Computed values

According to DFT (r2SCAN), CaZnGe (space group P63/mmc, No. 194) has a volume per atom of 21.6 Å3/atom. According to DFT (r2SCAN), Mg2AlCr3S8 (space group R-3m, No. 166) has a volume per atom of 18.8 Å3/atom.